Calculated properties

| Formula | Space group | Theory | Remark | E_g^dir − E_g (DD-r2SCANH) [eV] |
|---|---|---|---|---|
| MoSI | F4̄3m | DD-r2SCANH with spin-orbit coupling | - | 0.16 |
| SrBi₄O₈ | P1̄ | DD-r2SCANH with spin-orbit coupling | - | 0.12 |
| LaGaOS₂ | Pbcm | DD-r2SCANH with spin-orbit coupling | - | 0.03 |
| wolframite-type ScNbO₄ | P2/c | DD-r2SCANH with spin-orbit coupling | - | 0.05 |
| ScGaO3 | C2/m | DD-r2SCANH with spin-orbit coupling | - | 0.00 |
| perite PbBiO₂Cl | - | DD-r2SCANH with spin-orbit coupling | - | 0.00 |
| La₂HfSe₅ | Pnma | DD-r2SCANH with spin-orbit coupling | - | 0.00 |
| NaMgSb | P4/nmm | DD-r2SCANH with spin-orbit coupling | - | 0.14 |
| LiSr₂NH₂ | Pnma | DD-r2SCANH with spin-orbit coupling | - | 0.10 |
| Hf₃TiO₈ | I4̄2m | DD-r2SCANH with spin-orbit coupling | - | 0.17 |
| Bi₂GeO₅ | Cmc2₁ | DD-r2SCANH with spin-orbit coupling | - | 0.17 |
| ErAgW₂O₈ | C2/m | DD-r2SCANH | 4f levels left out | 0.02 |
| Ba5Sb2O2 | Cc | DD-r2SCANH with spin-orbit coupling | - | 0.06 |